Simulation summary

tetragonal WO3 (P4/nmm) ((100) in-plane biaxial strain of -0.5%) was studied in PBE0@PBE, where its calculated electronic band gap equals 2.83 eV. Measurements on unstrained WO3 (P21/c) find a band gap of 2.76 eV.
Within GGA-PBEsol, ZnO (at a pressure of 2 GPa) is found to have a relative volume change of -1.309 %.
Within rev-vdW-DF2, Ga3SbB2N6 (P3m1) is found to have a D_calc of 5.174 g/cc, a mean nearest-neighbor separation of 1.842 Å, a lattice constant a of 2.933 Å, a unit-cell parameter c of 18.81 Å and an average nearest-neighbor distance at the 4-coordinate Sb site of 2.357 Å.
monoclinic CuGaW2O8 (C2/c) ((100) in-plane biaxial strain of -2%) was studied in r²SCAN, where its average volume per atom equals 10.6 Å^3/atom.
Within GGA-PBEsol, tetragonal ordered Si2.5Ge0.5C2 (I-4m2) (uniaxially strained by +1% along [001]) is found to have an average volume per atom of 11.9 Å^3/atom.
Within GGA-PBEsol, hexagonal AuGaO2 (P6_3/mmc) is found to have a D_calc of 10.35 g/cc, a mean nearest-neighbor separation of 2.018 Å, a lattice constant a of 3.001 Å, a unit-cell parameter c of 12.29 Å and an average nearest-neighbor distance at the 6-coordinate Ga site of 1.999 Å.
GaAl3O6 (R-3) was studied in GGA-PBEsol, where its lattice constant a equals 4.848 Å, its unit-cell parameter c equals 13.91 Å, its D_calc equals 4.342 g/cc, its mean nearest-neighbor separation equals 1.866 Å, its minimum distance from O to its nearest neighbors equals 1.842 Å and its longest O bond length in the first coordination shell equals 2.007 Å.
Within HSE06@PBE, rhombohedral MoSTe (R3m) (uniaxially strained by +2% along [1-100]) is found to have a calculated direct band gap of 1.771 eV.